{"compound": "gas-phase electron-impact dissociative ionization MnH₂ + e⁻ → H⁺ + MnH + 2e⁻", "method": "PBE0-D3(BJ)//ωB97X-D3(BJ)", "remark": "not checked against measurements; a ground state's spin is unsure", "thermochemical threshold energy at 0 K [eV]": 16.51}
{"compound": "dipolar dissociation (DD) channel e⁻ + Co(SiH₃)(CO) → [SiH₃]⁻ + [Co(CO)]⁺ + e⁻ (gas phase)", "method": "B2GP-PLYP-D3(BJ)//ωB97X-D3(BJ)", "remark": "not checked against measurements", "thermochemical threshold energy at 0 K [eV]": 8.32}
{"compound": "gas-phase electron-impact dissociative ionization e + Os(OH)₄ → Os(OH)₃⁺ + OH + 2e", "method": "B2GP-PLYP-D3(BJ)//ωB97X-D3(BJ)", "remark": "not checked against measurements; a ground state's spin is unsure", "thermochemical threshold energy at 0 K [eV]": 10.95}
{"compound": "gas-phase dissociative ionization e⁻ + AlBr3(thf) → AlBr2(thf)⁺ + Br + 2 e⁻", "system": "thf: tetrahydrofuran", "method": "PBE0-D3(BJ)//ωB97X-D3(BJ)", "remark": "not checked against measurements", "thermochemical threshold energy at 0 K [eV]": 10.19}
{"compound": "gas-phase electron-impact dissociative ionization CrO₂H₂ + e⁻ → O⁺ + Cr(O)H₂ + 2e⁻", "method": "B2GP-PLYP-D3(BJ)//ωB97X-D3(BJ)", "remark": "not checked against measurements; the double hybrid and the other functionals disagree; spin-contaminated", "thermochemical threshold energy at 0 K [eV]": 19.82}
{"compound": "gas-phase dissociative ionization e⁻ + MoCpH(CO)2 → MoCp(CO)2⁺ + H + 2 e⁻", "method": "PBE0-D3(BJ)//ωB97X-D3(BJ)", "remark": "not checked against measurements; a ground state's spin is unsure", "thermochemical threshold energy at 0 K [eV]": 9.54}
{"compound": "gas-phase electron-impact dissociative ionization TaCl₄Br + e⁻ → Br⁺ + TaCl₄ + 2e⁻", "method": "PBE0-D3(BJ)//ωB97X-D3(BJ)", "remark": "not checked against measurements", "thermochemical threshold energy at 0 K [eV]": 14.72}
{"compound": "gas-phase electron-impact dissociative ionization MoCl₂Br₃ + e⁻ → Cl⁺ + MoClBr₃ + 2e⁻", "method": "ωB97M-V//ωB97X-D3(BJ)", "remark": "not checked against measurements", "thermochemical threshold energy at 0 K [eV]": 14.65}
{"compound": "gas-phase dissociative ionization e⁻ + SiCl4(NHMe2) → SiCl4⁺ + HNMe2 + 2 e⁻", "method": "PBE0-D3(BJ)//ωB97X-D3(BJ)", "remark": "not checked against measurements", "thermochemical threshold energy at 0 K [eV]": 11.39}
{"compound": "dipolar dissociation (DD) channel e⁻ + SbH₂(NH₂) → [NH₂]⁻ + [SbH₂]⁺ + e⁻ (gas phase)", "method": "ωB97M-V//ωB97X-D3(BJ)", "remark": "not checked against measurements", "thermochemical threshold energy at 0 K [eV]": 10.50}
{"compound": "the gas-phase dissociative ionization e⁻ + AsOCl → AsO⁺ + Cl + 2 e⁻", "method": "ωB97M-V//ωB97X-D3(BJ)", "remark": "not checked against measurements", "thermochemical threshold energy at 0 K [eV]": 11.77}
{"compound": "the gas-phase dissociative ionization e⁻ + SiF3(OMe) → SiF2(OMe) + F⁺ + 2 e⁻", "method": "PBE0-D3(BJ)//ωB97X-D3(BJ)", "remark": "not checked against measurements", "thermochemical threshold energy at 0 K [eV]": 24.19}
{"compound": "gas-phase ion-pair formation e⁻ + SnH2(iPr) → SnH(iPr)⁺ + H⁻ + e⁻", "method": "PBE0-D3(BJ)//ωB97X-D3(BJ)", "remark": "not checked against measurements", "thermochemical threshold energy at 0 K [eV]": 8.91}
{"compound": "gas-phase ion-pair formation e⁻ + nPrOH → nPr⁺ (rearranged) + OH⁻ + e⁻", "system": "parent molecule: 1-propanol", "method": "B2GP-PLYP-D3(BJ)//ωB97X-D3(BJ)", "remark": "not checked against measurements", "thermochemical threshold energy at 0 K [eV]": 9.34}
{"compound": "gas-phase electron-impact dissociative ionization Ge(O)H₂ + e⁻ → O⁺ + GeH₂ + 2e⁻", "method": "CCSD(T)//ωB97X-D3(BJ)", "remark": "not checked against measurements", "thermochemical threshold energy at 0 K [eV]": 18.13}
{"compound": "dissociative electron attachment to gas-phase MoO(NH₂) yielding O⁻ and Mo(NH₂)", "method": "CCSD(T)//ωB97X-D3(BJ)", "remark": "not checked against measurements; some of this molecule's thresholds have a large triples correction; a structure keeps a stray imaginary mode", "thermochemical threshold energy at 0 K [eV]": 5.29}